Compound & Space group & Case & Functional & Remark & Result \\
\hline
Ca3SeO6 & R-3 & - & DFT-HSE06 & - & volume per atom 12.2 Å³/atom \\
C10H6Al2F4N4 & C2/m & - & HSE06+BSE & - & E$_b$^exc of the direct-exciton ground state 1.595 eV; energy of the first bright exciton 3.441 eV; n$_{BSE}$(589 nm) 1.733 \\
InAl5SbAs5 & P3m1 & - & DFT-r2SCAN & - & electron effective mass 0.18 m₀ \\
V$_2$CrSi$_6$ & C222 & - & MACE-MPA-0 (machine-learned potential) & - & volume per atom 12.4 Å³/atom \\
Li2BaSnO4 & I-42m & - & rigid-ion Morse (force field) & without LO-TO splitting & ω$_{max}$(Γ) 688 cm⁻¹ \\
α-CsReO$_4$ & - & - & DFT-PBEsol & doubtful & mean nearest-neighbor separation 1.952 Å \\
Zr$_2$WTi$_2$C$_5$ & R3m & R3m site ordering, fraction of unlike pairs = 25% & DFT-r2SCAN & - & volume per atom 11.3 Å³/atom \\
NpCuPO & P4/nmm & +1.6% uniaxial strain along [001] & DFT-r2SCAN & - & DOS near E$_F$ (about ±0.2 eV) 0.930 states/eV per atom; spin polarization around the Fermi energy 88.15 %; largest atomic spin magnetic moment 2.862 Bohr magnetons; energy difference ΔE with respect to the unstrained lattice 1.542 meV per atom; uniaxial stress (tension positive) 1.878 GPa \\
InI$_3$ & - & atomically thin sheet & DFT-r2SCAN & - & CBM depth below vacuum 4.46 eV \\
ZnHfO$_3$ & R$\bar{3}$ & - & DFT-HSE06 & doubtful: it includes the strain energy of another functional's geometry & E$_{form}$ -2.77 eV atom⁻¹ \\
Ta$_4$ZnPbC$_2$ & P$\bar{6}$m2 & - & PET-OMAD-S (machine-learned potential) & - & polycrystalline shear modulus in the Voigt-Reuss-Hill approximation 70.84 GPa; E$_{Hill}$ 186.2 GPa; elastic stiffness constant C$_{11}$ 268.8 GPa; elastic stiffness constant C$_{12}$ 108.6 GPa; elastic stiffness constant C$_{13}$ 125.9 GPa; elastic stiffness constant C$_{33}$ 243.7 GPa \\
MnPtCo$_3$Ni$_3$ & Amm2 & +1.5% (010) biaxial strain & BEEF-vdW & - & net magnetic moment μ 1.31 Bohr magnetons per atom \\
BaAgCrTe$_3$ & P2$_1$/m & ferromagnetic configuration & DFT-HSE06 & - & net magnetic moment μ 0.50 Bohr magnetons per atom \\
TiRe2S4Se2 & P3m1 & - & rev-vdW-DF2 & - & DOS near E$_F$ (about ±0.2 eV) 0.641 states/eV per atom \\
CsSrCO$_3$F & P$\bar{6}$m2 & -2% (11$\bar{2}$0) biaxial strain & DFT-r2SCAN & doubtful & directionally averaged hole effective mass (harmonic mean) 2.106 m₀ \\
V$_3$Ni$_4$ & I4/mmm & - & DFT-r2SCAN & - & E$_{form}$ -0.18 eV atom⁻¹ \\
Fe6AlSi & R-3m & - & DFT-PBEsol & - & DOS near E$_F$ (about ±0.2 eV) 0.921 states/eV per atom; spin polarization around the Fermi energy -5.83 %; largest atomic spin magnetic moment 2.365 Bohr magnetons \\
NbSeSH & R3m & uniaxially strained by -1.5% along [11$\bar{2}$0] & HSE06+D3 & - & computed lowest direct bandgap 2.802 eV; directionally averaged hole effective mass (harmonic mean) 0.704 m₀; energy difference ΔE with respect to the unstrained lattice 2.525 meV per atom; uniaxial stress (tension positive) -3.376 GPa \\
Cs$_3$NbO$_8$ & I$\bar{4}$2m & in the unit cell of Rb$_3$NbO$_8$ & DFT-r2SCAN & - & electron effective mass 2.03 m₀ \\
Na3PSe4 & Pmn21 & - & r2SCAN+D3(BJ) & doubtful: it includes the strain energy of another functional's geometry & E$_{form}$ -0.82 eV atom⁻¹ \\
CoVO$_4$ & Cmmm & +2% (100) biaxial strain & DFT-r2SCAN & - & volume per atom 9.4 Å³/atom \\
PuO & R$\bar{3}$m & [1$\bar{1}$00] axis strained by +2.4%, remaining dimensions unchanged & DFT-r2SCAN & - & net magnetic moment μ 0.00 Bohr magnetons per atom \\
KMg4Bi3 & P4/mmm & - & DFT (LDA) & - & computed lowest direct bandgap 0.422 eV \\
Ti2Cu3 & I4/mmm & - & DFT-PBEsol & - & net magnetic moment μ 0.14 Bohr magnetons per atom \\